Relaxed structures from a DFT study of the reaction O-H* + B(OMe)3 → O-B(OMe)2* + MeOH (first ligand exchange) on α-cristobalite SiO2(101) with 4.9 single silanols per nm²

They can include metastable forms, forms that only their symmetry keeps from distorting, and reference structures, such as a clean host or a free molecule. Many lattices were held, and may come from another functional. Learned potentials proposed many of the starting structures, and made any amorphous part.

A slab (1 B, 3 C, 25 H, 67 O and 32 Si atoms), relaxed in r2SCAN+rVV10 with the first 40 atoms held:
128
Lattice="12.8567 0 0 -2.0524 12.6918 0 0 0 25" pbc="T T F"
H 7.08 2.814 6
H 3.353 5.987 6
H -0.375 9.16 6
H 8.755 12.333 6
H 1.73 0.184 6.474
H 10.859 3.357 6.474
H 7.132 6.53 6.474
H 3.405 9.703 6.474
O 5.86 1.102 7.332
O 2.133 4.275 7.332
O 11.262 7.448 7.332
O 7.535 10.621 7.332
Si 6.589 2.542 7.355
Si 2.862 5.715 7.355
Si -0.866 8.888 7.355
Si 8.264 12.061 7.355
Si 2.254 0.294 7.843
O 9.266 0.518 7.774
Si 11.383 3.467 7.843
O 5.539 3.691 7.774
Si 7.656 6.64 7.843
O 1.812 6.864 7.774
Si 3.929 9.813 7.843
O 10.942 10.037 7.774
O 0 2.816 7.898
O 9.129 5.989 7.898
O 5.402 9.162 7.898
O 1.675 12.335 7.898
Si 5.232 0.017 8.345
O 2.383 1.84 8.29
Si 1.505 3.19 8.345
O 11.512 5.013 8.29
Si 10.634 6.363 8.345
O 7.785 8.186 8.29
Si 6.907 9.536 8.345
O 4.058 11.358 8.29
O 7.806 2.577 8.414
O 4.078 5.75 8.414
O 0.351 8.923 8.414
O 9.48 12.096 8.414
Si 10.778 11.239 8.849
Si 9.108 1.72 8.851
O 10.409 2.677 8.865
Si 5.376 4.89 8.855
O 6.68 5.845 8.866
Si 1.649 8.068 8.851
O 2.956 9.017 8.868
O -0.772 12.191 8.866
O 5.267 0.635 9.831
O 1.556 3.838 9.82
O 10.658 6.998 9.828
O 6.919 10.15 9.842
O 8.932 1.146 10.35
O 5.171 4.305 10.348
O 10.557 10.671 10.342
O 1.422 7.519 10.354
O 0.136 2.114 11.188
O 9.194 5.325 11.222
Si 4.629 0.362 11.283
Si 0.892 3.544 11.253
Si 9.993 6.734 11.272
O 5.511 8.479 11.292
Si 6.297 9.898 11.312
O 1.814 11.624 11.277
O 3.582 1.551 11.607
O -0.157 4.721 11.595
O 8.989 7.942 11.636
O 5.29 11.109 11.677
Si 9.437 1.36 11.874
Si 5.657 4.49 11.884
Si 1.92 7.662 11.885
Si 11.09 10.853 11.859
O -0.298 10.203 12.002
O 10.912 0.747 12.101
O 7.134 3.874 12.092
O 3.39 7.023 12.052
Si 12.461 1.101 12.345
O 9.543 2.926 12.257
O 5.762 6.047 12.288
O -1.617 12.412 12.266
O 5.798 0.415 12.395
O 2.043 3.554 12.392
Si 8.669 4.282 12.355
O 11.159 6.707 12.394
Si 4.924 7.429 12.379
O 2.039 9.202 12.38
O 7.474 9.91 12.422
Si 1.219 10.6 12.387
Si 3.358 2.678 12.748
Si -0.381 5.84 12.744
O 8.406 0.575 12.834
O 4.622 3.683 12.838
O 0.888 6.842 12.828
Si 8.81 9.07 12.792
O 10.063 10.09 12.839
Si 5.077 12.274 12.787
O -0.175 1.826 13.795
O 8.823 4.973 13.823
O 5.123 8.114 13.826
O 1.324 11.35 13.825
H 0.73 1.78 14.139
H 3.308 1.012 14.226
O 3.021 1.934 14.163
H -0.45 4.169 14.223
O -0.671 5.109 14.17
H 9.724 5.053 14.164
H 8.308 7.508 14.293
O 8.694 8.39 14.258
O 4.757 11.683 14.257
H 4.478 8.002 14.549
H 1.738 10.908 14.59
H 5.407 11.191 14.767
H 1.513 8.438 14.969
H 2.141 6.82 15.341
C 2.052 7.842 15.706
H 6.392 8.974 15.846
O 3.384 8.343 15.905
H 3.301 12.448 16.024
O 2.53 10.525 16.207
B 3.587 9.656 16.25
O 4.816 10.078 16.642
H 1.505 7.852 16.65
C 2.69 11.862 16.713
C 5.907 9.161 16.807
H 1.69 12.289 16.795
H 5.561 8.213 17.225
H 6.616 9.627 17.489
H 3.164 11.841 17.695

A slab (1 B, 3 C, 25 H, 67 O and 32 Si atoms), relaxed in r2SCAN+rVV10 with the first 40 atoms held:
128
Lattice="12.8567 0 0 -2.0524 12.6918 0 0 0 25" pbc="T T F"
H 7.08 2.814 6
H 3.353 5.987 6
H -0.375 9.16 6
H 8.755 12.333 6
H 1.73 0.184 6.474
H 10.859 3.357 6.474
H 7.132 6.53 6.474
H 3.405 9.703 6.474
O 5.86 1.102 7.332
O 2.133 4.275 7.332
O 11.262 7.448 7.332
O 7.535 10.621 7.332
Si 6.589 2.542 7.355
Si 2.862 5.715 7.355
Si -0.866 8.888 7.355
Si 8.264 12.061 7.355
Si 2.254 0.294 7.843
O 9.266 0.518 7.774
Si 11.383 3.467 7.843
O 5.539 3.691 7.774
Si 7.656 6.64 7.843
O 1.812 6.864 7.774
Si 3.929 9.813 7.843
O 10.942 10.037 7.774
O 0 2.816 7.898
O 9.129 5.989 7.898
O 5.402 9.162 7.898
O 1.675 12.335 7.898
Si 5.232 0.017 8.345
O 2.383 1.84 8.29
Si 1.505 3.19 8.345
O 11.512 5.013 8.29
Si 10.634 6.363 8.345
O 7.785 8.186 8.29
Si 6.907 9.536 8.345
O 4.058 11.358 8.29
O 7.806 2.577 8.414
O 4.078 5.75 8.414
O 0.351 8.923 8.414
O 9.48 12.096 8.414
Si 9.108 1.721 8.849
O 10.408 2.68 8.865
Si 5.377 4.889 8.851
O 6.677 5.849 8.868
Si 1.652 8.069 8.862
O 2.958 9.018 8.866
Si 10.775 11.238 8.853
O -0.774 12.188 8.868
O 5.276 0.628 9.839
O 1.526 3.839 9.819
O 10.665 7.009 9.822
O 6.912 10.173 9.825
O 8.93 1.153 10.347
O 5.176 4.281 10.336
O 10.521 10.675 10.346
O 1.476 7.541 10.385
O 0.078 2.154 11.224
O 9.152 5.367 11.204
Si 9.968 6.766 11.25
O 1.751 11.651 11.242
Si 4.595 0.372 11.278
Si 0.853 3.577 11.255
O 5.438 8.558 11.284
Si 6.239 9.976 11.273
O 3.572 1.595 11.567
O -0.172 4.78 11.59
O 8.959 7.983 11.575
O 5.253 11.204 11.595
Si 9.389 1.396 11.881
Si 5.636 4.496 11.873
Si 1.895 7.747 11.941
Si 11.025 10.864 11.874
O -0.363 10.23 12.025
O 7.117 3.919 12.14
O 10.853 0.778 12.158
O 9.524 2.969 12.232
O 5.732 6.077 12.198
O 3.373 7.151 12.231
O -1.701 12.425 12.275
Si 12.407 1.13 12.377
O 2.02 3.598 12.375
Si 8.661 4.325 12.353
O 11.114 6.754 12.393
Si 4.941 7.464 12.369
O 1.979 9.292 12.398
O 7.412 9.974 12.385
Si 1.141 10.684 12.406
O 5.712 0.387 12.452
Si 3.326 2.703 12.722
Si -0.415 5.895 12.741
Si 8.716 9.092 12.731
O 8.311 0.663 12.822
O 4.593 3.711 12.833
O 0.845 6.905 12.846
O 9.995 10.073 12.848
Si 5.04 12.287 12.797
O -0.198 1.841 13.826
O 8.886 5.028 13.811
O 1.138 11.481 13.806
O 5.267 8.045 13.877
H 3.14 0.982 14.119
H 0.717 1.807 14.144
O 2.964 1.937 14.115
H 6.213 8.158 14.09
O 8.318 8.33 14.123
H 9.791 4.976 14.151
O -0.752 5.151 14.153
O 4.99 11.53 14.192
H -0.442 4.241 14.252
H 8.676 7.443 14.257
H 1.911 11.583 14.438
H 4.32 9.157 14.579
O 3.654 9.745 15.031
B 4.244 11.248 15.372
H 5.586 1.273 15.51
O 3.001 11.947 15.535
H 2.585 8.104 15.67
H 6.918 11.222 15.789
C 2.998 9.021 16.092
C 5.106 0.533 16.163
H 6.315 9.614 16.249
H 4.083 0.856 16.364
H 2.199 9.661 16.459
C 6.3 10.683 16.514
O 4.983 11.191 16.561
H 3.704 8.804 16.895
H 5.66 0.467 17.102
H 6.737 10.789 17.509

A slab (1 B, 3 C, 25 H, 67 O and 32 Si atoms), relaxed in r2SCAN+rVV10 with the first 40 atoms held:
128
Lattice="12.8567 0 0 -2.0524 12.6918 0 0 0 25" pbc="T T F"
H 7.08 2.814 6
H 3.353 5.987 6
H -0.375 9.16 6
H 8.755 12.333 6
H 1.73 0.184 6.474
H 10.859 3.357 6.474
H 7.132 6.53 6.474
H 3.405 9.703 6.474
O 5.86 1.102 7.332
O 2.133 4.275 7.332
O 11.262 7.448 7.332
O 7.535 10.621 7.332
Si 6.589 2.542 7.355
Si 2.862 5.715 7.355
Si -0.866 8.888 7.355
Si 8.264 12.061 7.355
Si 2.254 0.295 7.843
O 9.267 0.518 7.774
Si 11.383 3.467 7.843
O 5.539 3.691 7.774
Si 7.656 6.64 7.843
O 1.812 6.864 7.774
Si 3.929 9.813 7.843
O 10.941 10.037 7.774
O 0 2.816 7.898
O 9.129 5.989 7.898
O 5.402 9.162 7.898
O 1.675 12.335 7.898
Si 5.232 0.017 8.345
O 2.383 1.84 8.29
Si 1.505 3.19 8.345
O 11.512 5.013 8.29
Si 10.634 6.363 8.345
O 7.785 8.186 8.29
Si 6.907 9.536 8.345
O 4.058 11.358 8.29
O 7.806 2.577 8.414
O 4.078 5.75 8.414
O 0.351 8.923 8.414
O 9.481 12.096 8.414
Si 9.102 1.717 8.847
Si 10.778 11.243 8.838
O 10.409 2.669 8.866
Si 5.38 4.892 8.851
O 6.681 5.849 8.865
Si 1.651 8.067 8.858
O 2.955 9.02 8.867
O -0.771 12.191 8.869
O 5.282 0.62 9.841
O 1.55 3.796 9.842
O 10.646 7.001 9.831
O 6.939 10.179 9.822
O 8.877 1.117 10.327
O 5.191 4.311 10.344
O 10.541 10.67 10.325
O 1.459 7.518 10.369
O 5.532 8.468 11.222
Si 4.678 0.371 11.313
O 0.143 2.13 11.307
Si 0.944 3.537 11.312
O 9.314 5.269 11.275
Si 10.037 6.713 11.298
Si 6.301 9.892 11.271
O 1.837 11.647 11.326
O 3.656 1.574 11.643
O 5.267 11.073 11.645
O -0.077 4.741 11.655
O 8.981 7.871 11.696
Si 9.444 1.288 11.831
Si 11.094 10.834 11.827
O 10.912 0.62 11.942
Si 5.73 4.499 11.862
Si 1.972 7.689 11.899
O -0.301 10.164 11.947
O 7.199 3.856 12.032
O 3.45 7.07 12.074
O 9.592 2.842 12.232
O 5.848 6.063 12.254
Si 4.997 7.428 12.35
O -1.621 12.375 12.302
O 5.847 0.378 12.43
Si 12.416 1.05 12.358
O 2.115 3.545 12.426
Si 8.737 4.209 12.366
O 11.236 6.76 12.386
O 2.066 9.239 12.358
O 7.479 9.897 12.378
Si 1.197 10.603 12.378
O 8.445 0.512 12.834
Si 3.454 2.704 12.791
O 4.696 3.737 12.836
Si -0.318 5.883 12.774
Si 8.8 9.056 12.781
O 10.081 10.049 12.807
Si 5.12 12.208 12.798
O 0.952 6.881 12.863
O 12.494 1.721 13.835
O 5.16 8.115 13.821
O 1.212 11.326 13.838
O 8.844 4.814 13.863
O 3.283 1.994 14.238
H 9.722 5.028 14.201
O -0.664 5.202 14.212
H 6.037 8.053 14.222
H 3.432 1.041 14.25
O 8.599 8.435 14.267
H 4.674 10.626 14.295
O 5.016 11.527 14.264
H -0.345 4.302 14.353
H -1.331 8.706 14.461
H 0.572 10.99 14.491
H 12.552 1.098 14.582
H 8.407 11.991 14.6
H 8.984 9.006 14.954
C -0.998 8.974 15.466
H -0.009 8.555 15.648
O -0.88 10.404 15.587
C 8.459 11.507 15.579
O 9.615 10.649 15.65
H 7.579 10.877 15.704
B 10.865 11.193 15.689
H 1.544 1.413 15.901
O -1.849 12.547 15.852
H 0.24 12.502 16.062
H 11.155 8.583 16.204
C 1.433 0.422 16.339
H 8.491 12.264 16.365
H 1.378 0.496 17.428

A slab (1 B, 3 C, 25 H, 67 O and 32 Si atoms), relaxed in r2SCAN+rVV10 with the first 40 atoms held:
128
Lattice="12.8567 0 0 -2.0524 12.6918 0 0 0 25" pbc="T T F"
H 7.08 2.814 6
H 3.353 5.987 6
H -0.375 9.16 6
H 8.755 12.333 6
H 1.73 0.184 6.474
H 10.859 3.357 6.474
H 7.132 6.53 6.474
H 3.405 9.703 6.474
O 5.86 1.102 7.332
O 2.133 4.275 7.332
O 11.262 7.448 7.332
O 7.535 10.621 7.332
Si 6.589 2.542 7.355
Si 2.862 5.715 7.355
Si -0.866 8.888 7.355
Si 8.264 12.061 7.355
Si 2.254 0.295 7.843
O 9.267 0.518 7.774
Si 11.383 3.467 7.843
O 5.539 3.691 7.774
Si 7.656 6.64 7.843
O 1.812 6.864 7.774
Si 3.929 9.813 7.843
O 10.941 10.037 7.774
O 0 2.816 7.898
O 9.129 5.989 7.898
O 5.402 9.162 7.898
O 1.675 12.335 7.898
Si 5.232 0.017 8.345
O 2.383 1.84 8.29
Si 1.505 3.19 8.345
O 11.512 5.013 8.29
Si 10.634 6.363 8.345
O 7.785 8.186 8.29
Si 6.907 9.536 8.345
O 4.058 11.358 8.29
O 7.806 2.577 8.414
O 4.078 5.75 8.414
O 0.351 8.923 8.414
O 9.481 12.096 8.414
Si 9.101 1.72 8.849
O 10.41 2.668 8.868
Si 5.381 4.894 8.851
O 6.682 5.85 8.864
Si 1.651 8.066 8.855
O 2.955 9.02 8.865
Si 10.779 11.238 8.857
O -0.773 12.193 8.866
O 5.252 0.655 9.825
O 1.52 3.783 9.848
O 10.676 7.008 9.819
O 6.946 10.182 9.82
O 8.847 1.155 10.34
O 5.2 4.334 10.354
O 1.461 7.502 10.359
O 10.58 10.679 10.363
O 9.254 5.296 11.209
O 5.465 8.514 11.203
O 1.715 11.694 11.227
Si 4.573 0.411 11.264
O 0.06 2.158 11.337
Si 0.88 3.556 11.311
Si 9.999 6.736 11.251
Si 6.261 9.924 11.251
O 3.574 1.632 11.603
O -0.122 4.788 11.623
O 8.947 7.918 11.57
O 5.241 11.129 11.577
Si 9.354 1.33 11.865
Si 5.679 4.557 11.886
Si 1.931 7.718 11.896
Si 11.031 10.85 11.911
O 10.817 0.671 12.014
O 7.153 3.948 12.129
O 3.405 7.113 12.145
O -0.341 10.263 12.145
O 9.503 2.885 12.285
O 5.795 6.124 12.269
O 2.042 9.286 12.277
O 5.731 0.4 12.394
Si 12.329 1.097 12.414
O 2.043 3.576 12.434
Si 8.707 4.287 12.364
O 11.153 6.774 12.387
Si 4.953 7.496 12.364
O 7.414 9.924 12.389
Si 1.201 10.661 12.374
O -1.748 12.399 12.366
Si 8.715 9.023 12.737
Si 5.001 12.231 12.742
O 8.315 0.55 12.836
Si 3.394 2.743 12.778
O 4.626 3.787 12.83
Si -0.378 5.918 12.754
O 0.88 6.933 12.846
O 10.001 10.002 12.832
O 8.944 5.013 13.81
O 5.187 8.223 13.81
O 1.413 11.373 13.828
O 12.435 1.789 13.874
H 9.852 4.977 14.147
H 6.095 8.171 14.149
O 8.338 8.238 14.115
O 4.687 11.471 14.149
H 3.134 1.072 14.223
O 3.284 2.025 14.223
O -0.739 5.207 14.176
H 8.61 7.31 14.172
H 4.93 10.536 14.201
H 2.321 11.379 14.164
H 8.151 12.267 14.344
H -0.344 4.344 14.351
H 12.482 1.169 14.636
H 11.429 8.673 14.85
C 8.159 11.958 15.392
O 9.172 10.981 15.607
H 7.198 11.498 15.625
H 0.025 12.405 15.699
B 10.467 11.335 15.803
C 11.173 9.013 15.858
O -2.037 12.673 15.863
H 10.355 0.144 16.028
O -1.414 10.409 15.967
H 1.506 1.371 16.067
H 10.121 8.794 16.052
C 1.357 0.31 16.263
H -1.051 8.495 16.58
H 1.486 0.108 17.328

A slab (1 B, 3 C, 25 H, 67 O and 32 Si atoms), relaxed in r2SCAN+rVV10 with the first 40 atoms held:
128
Lattice="12.8567 0 0 -2.0524 12.6918 0 0 0 25" pbc="T T F"
H 7.08 2.814 6
H 3.353 5.987 6
H -0.375 9.16 6
H 8.755 12.333 6
H 1.73 0.184 6.474
H 10.859 3.357 6.474
H 7.132 6.53 6.474
H 3.405 9.703 6.474
O 5.86 1.102 7.332
O 2.133 4.275 7.332
O 11.262 7.448 7.332
O 7.535 10.621 7.332
Si 6.589 2.542 7.355
Si 2.862 5.715 7.355
Si -0.866 8.888 7.355
Si 8.264 12.061 7.355
Si 2.254 0.295 7.843
O 9.267 0.518 7.774
Si 11.383 3.467 7.843
O 5.539 3.691 7.774
Si 7.656 6.64 7.843
O 1.812 6.864 7.774
Si 3.929 9.813 7.843
O 10.941 10.037 7.774
O 0 2.816 7.898
O 9.129 5.989 7.898
O 5.402 9.162 7.898
O 1.675 12.335 7.898
Si 5.232 0.017 8.345
O 2.383 1.84 8.29
Si 1.505 3.19 8.345
O 11.512 5.013 8.29
Si 10.634 6.363 8.345
O 7.785 8.186 8.29
Si 6.907 9.536 8.345
O 4.058 11.358 8.29
O 7.806 2.577 8.414
O 4.078 5.75 8.414
O 0.351 8.923 8.414
O 9.481 12.096 8.414
Si 1.647 8.068 8.849
Si 10.777 11.239 8.849
Si 9.107 1.72 8.853
O 10.409 2.676 8.865
Si 5.377 4.894 8.86
O 6.683 5.844 8.866
O 2.956 9.015 8.869
O -0.772 12.19 8.866
O 5.275 0.622 9.84
O 1.547 3.829 9.824
O 10.654 7 9.826
O 6.96 10.142 9.836
O 1.407 7.514 10.349
O 10.544 10.671 10.34
O 8.922 1.155 10.354
O 5.169 4.363 10.376
O 0.107 2.115 11.197
O 9.196 5.316 11.219
Si 4.626 0.353 11.29
Si 0.877 3.539 11.257
Si 9.983 6.734 11.265
O 5.496 8.471 11.251
Si 6.297 9.884 11.279
O 1.765 11.64 11.26
O 3.606 1.566 11.609
O -0.163 4.725 11.599
O 8.967 7.933 11.624
O 5.282 11.105 11.575
Si 9.396 1.357 11.891
Si 5.63 4.537 11.922
Si 1.891 7.677 11.881
Si 11.055 10.853 11.863
O -0.335 10.203 12.018
O 10.876 0.758 12.127
O 7.111 3.937 12.133
O 3.364 7.045 12.054
O 9.489 2.921 12.292
O -1.658 12.412 12.273
O 5.777 0.35 12.427
Si 12.429 1.106 12.357
O 2.028 3.543 12.395
Si 8.659 4.303 12.373
O 5.711 6.087 12.39
O 11.147 6.719 12.389
Si 4.886 7.479 12.378
O 2.008 9.221 12.356
O 7.436 9.887 12.425
Si 1.184 10.618 12.379
Si -0.398 5.847 12.743
O 8.355 0.557 12.828
Si 3.351 2.68 12.756
O 0.869 6.852 12.83
Si 8.779 9.051 12.79
O 10.021 10.087 12.833
Si 5.072 12.199 12.755
O 4.6 3.703 12.855
O -0.194 1.83 13.804
O 8.851 5.021 13.826
O 5.038 8.323 13.759
O 1.313 11.373 13.811
H 0.712 1.782 14.144
H 5.115 10.476 14.126
H 3.286 0.997 14.219
O 3.017 1.926 14.163
H -0.455 4.193 14.246
H 9.755 5.046 14.168
O -0.714 5.121 14.167
O 8.657 8.349 14.243
O 4.898 11.42 14.167
H 8.452 7.407 14.251
H 4.623 8.101 14.609
H 1.645 10.863 14.58
H 2.259 7.891 14.873
H 0.66 8.649 15.033
C 1.612 8.47 15.533
O 2.187 9.751 15.835
H 3.286 12.559 15.83
O 4.226 8.683 16.37
H 6.17 9.449 16.376
B 3.445 9.812 16.391
H 1.442 7.91 16.454
C 3.18 12.167 16.845
H 5.97 7.751 16.887
C 5.545 8.753 16.941
O 3.905 10.943 16.962
H 2.122 12.023 17.08
H 5.67 0.18 17.55
H 5.49 9.08 17.98

A slab (1 B, 3 C, 25 H, 67 O and 32 Si atoms), relaxed in r2SCAN+rVV10 with the first 40 atoms held:
128
Lattice="12.8567 0 0 -2.0524 12.6918 0 0 0 25" pbc="T T F"
H 7.08 2.814 6
H 3.353 5.987 6
H -0.375 9.16 6
H 8.755 12.333 6
H 1.73 0.184 6.474
H 10.859 3.357 6.474
H 7.132 6.53 6.474
H 3.405 9.703 6.474
O 5.86 1.102 7.332
O 2.133 4.275 7.332
O 11.262 7.448 7.332
O 7.535 10.621 7.332
Si 6.589 2.542 7.355
Si 2.862 5.715 7.355
Si -0.866 8.888 7.355
Si 8.264 12.061 7.355
Si 2.254 0.294 7.843
O 9.266 0.518 7.774
Si 11.383 3.467 7.843
O 5.539 3.691 7.774
Si 7.656 6.64 7.843
O 1.812 6.864 7.774
Si 3.929 9.813 7.843
O 10.942 10.037 7.774
O 0 2.816 7.898
O 9.129 5.989 7.898
O 5.402 9.162 7.898
O 1.675 12.335 7.898
Si 5.232 0.017 8.345
O 2.383 1.84 8.29
Si 1.505 3.19 8.345
O 11.512 5.013 8.29
Si 10.634 6.363 8.345
O 7.785 8.186 8.29
Si 6.907 9.536 8.345
O 4.058 11.358 8.29
O 7.806 2.577 8.414
O 4.078 5.75 8.414
O 0.351 8.923 8.414
O 9.48 12.096 8.414
Si 9.102 1.718 8.845
Si 5.381 4.893 8.848
Si 10.779 11.242 8.842
O 10.409 2.669 8.868
O 6.681 5.851 8.865
Si 1.652 8.066 8.856
O 2.954 9.021 8.867
O -0.772 12.193 8.87
O 5.277 0.627 9.84
O 1.536 3.787 9.848
O 10.653 7.008 9.827
O 6.93 10.192 9.817
O 8.873 1.114 10.321
O 5.204 4.306 10.339
O 10.562 10.662 10.333
O 1.464 7.501 10.361
O 5.515 8.499 11.227
Si 4.662 0.394 11.311
Si 0.939 3.564 11.33
O 9.317 5.299 11.284
Si 10.04 6.743 11.295
Si 6.289 9.919 11.268
O 1.806 11.68 11.318
O 0.134 2.163 11.377
O 3.664 1.618 11.647
O 5.265 11.109 11.646
O -0.069 4.782 11.667
O 8.988 7.911 11.669
Si 9.447 1.299 11.819
Si 5.754 4.519 11.849
Si 11.1 10.841 11.842
O 10.907 0.613 11.933
Si 1.989 7.697 11.884
O 7.218 3.87 12.034
O -0.296 10.174 12.006
O 3.459 7.061 12.072
O 9.615 2.857 12.197
O 5.876 6.088 12.213
Si 5.003 7.438 12.346
O 2.101 9.257 12.293
O -1.615 12.388 12.29
O 5.827 0.394 12.436
Si 12.401 1.047 12.382
O 2.121 3.589 12.436
Si 8.758 4.22 12.363
O 11.235 6.8 12.386
O 7.474 9.925 12.366
Si 1.219 10.61 12.379
O 8.435 0.554 12.833
Si 3.465 2.754 12.788
O 4.718 3.773 12.832
Si -0.316 5.932 12.777
Si 8.79 9.077 12.773
O 10.072 10.073 12.825
Si 5.115 12.244 12.797
O 0.958 6.924 12.866
O 5.161 8.094 13.827
O 12.445 1.661 13.886
O 8.884 4.794 13.871
O 1.324 11.288 13.85
O 3.268 2.072 14.245
H 9.771 4.986 14.199
O -0.677 5.269 14.222
H 6.049 8.101 14.206
O 8.543 8.451 14.245
O 5.036 11.588 14.276
H 3.742 1.244 14.38
H -0.247 4.435 14.444
H 4.55 10.761 14.362
H 8.276 11.524 14.378
H 0.637 11.088 14.508
H 12.296 1.009 14.592
H -0.921 8.693 14.694
H 9.075 8.885 14.938
H 1.573 0.687 15.222
C 8.499 11.758 15.421
O 9.901 12.047 15.576
C -1.375 8.721 15.69
O 10.461 9.735 15.734
B 10.827 11.051 15.688
H 7.948 12.653 15.707
O -0.705 11.378 15.805
H 10.998 7.765 15.886
C 1.705 0.051 16.097
H 8.201 10.925 16.06
H 2.757 0.046 16.385
H -0.608 8.915 16.441
H 1.104 0.428 16.926

A slab (1 B, 2 C, 21 H, 66 O and 32 Si atoms), relaxed in r2SCAN+rVV10 with the first 40 atoms held:
122
Lattice="12.8567 0 0 -2.0524 12.6918 0 0 0 25" pbc="T T F"
H 7.08 2.814 6
H 3.353 5.987 6
H -0.375 9.16 6
H 8.755 12.333 6
H 1.73 0.184 6.474
H 10.859 3.357 6.474
H 7.132 6.53 6.474
H 3.405 9.703 6.474
O 5.86 1.102 7.332
O 2.133 4.275 7.332
O 11.262 7.448 7.332
O 7.535 10.621 7.332
Si 6.589 2.542 7.355
Si 2.862 5.715 7.355
Si -0.866 8.888 7.355
Si 8.264 12.061 7.355
Si 2.254 0.295 7.843
O 9.267 0.518 7.774
Si 11.383 3.467 7.843
O 5.539 3.691 7.774
Si 7.656 6.64 7.843
O 1.812 6.864 7.774
Si 3.929 9.813 7.843
O 10.941 10.037 7.774
O 0 2.816 7.898
O 9.129 5.989 7.898
O 5.402 9.162 7.898
O 1.675 12.335 7.898
Si 5.232 0.017 8.345
O 2.383 1.84 8.29
Si 1.505 3.19 8.345
O 11.512 5.013 8.29
Si 10.634 6.363 8.345
O 7.785 8.186 8.29
Si 6.907 9.536 8.345
O 4.058 11.358 8.29
O 7.806 2.577 8.414
O 4.078 5.75 8.414
O 0.351 8.923 8.414
O 9.481 12.096 8.414
Si 9.108 1.72 8.854
O 10.409 2.677 8.864
Si 5.378 4.892 8.855
O 6.681 5.848 8.865
Si 1.651 8.065 8.852
O 2.954 9.022 8.867
Si 10.776 11.238 8.85
O -0.772 12.187 8.868
O 5.233 0.634 9.839
O 1.531 3.842 9.816
O 10.669 7.01 9.821
O 6.935 10.179 9.822
O 10.531 10.664 10.34
O 8.937 1.156 10.359
O 5.187 4.326 10.358
O 1.462 7.486 10.351
O 0.123 2.141 11.231
O 9.203 5.335 11.21
O 5.455 8.523 11.221
Si 4.594 0.418 11.307
Si 0.872 3.579 11.259
Si 9.987 6.752 11.253
Si 6.255 9.933 11.258
O 1.733 11.703 11.317
O -0.173 4.77 11.589
O 8.961 7.953 11.583
O 5.249 11.147 11.592
O 3.598 1.64 11.651
Si 9.414 1.372 11.895
Si 5.663 4.543 11.893
Si 1.922 7.694 11.889
Si 11.033 10.845 11.867
O -0.356 10.195 12.025
O 7.138 3.936 12.137
O 10.891 0.776 12.151
O 3.399 7.101 12.153
O 9.517 2.939 12.279
O 5.784 6.113 12.263
O 2.026 9.26 12.277
O -1.673 12.402 12.27
O 5.775 0.423 12.412
Si 12.448 1.117 12.381
O 2.034 3.639 12.376
Si 8.684 4.316 12.367
O 11.141 6.763 12.39
Si 4.947 7.488 12.368
O 7.41 9.934 12.391
Si 1.159 10.618 12.373
Si -0.397 5.891 12.737
Si 8.727 9.063 12.742
O 8.362 0.584 12.833
Si 3.343 2.774 12.788
O 0.872 6.894 12.831
O 9.999 10.06 12.837
Si 5.052 12.259 12.759
O 4.619 3.772 12.856
O -0.147 1.812 13.833
O 8.911 5.038 13.815
O 5.175 8.194 13.825
O 1.236 11.243 13.853
H 0.777 1.806 14.137
O 8.377 8.315 14.147
O 2.944 2.121 14.21
H 9.815 4.985 14.161
O -0.739 5.166 14.156
H 8.686 7.405 14.248
H 6.087 8.174 14.155
H 4.97 10.579 14.242
O 4.827 11.532 14.192
H -0.389 4.276 14.291
H 3.455 1.368 14.591
H 2.888 8.69 14.943
B 1.936 11.452 15.007
H 1.127 8.948 15.084
O 4.21 0.069 15.356
C 2.093 9.095 15.575
O 2.338 10.474 15.849
H 3.965 12.688 16.369
C 5.001 0.364 16.516
H 2.094 8.569 16.53
H 5.008 1.447 16.629
H 2.514 12.591 17.403
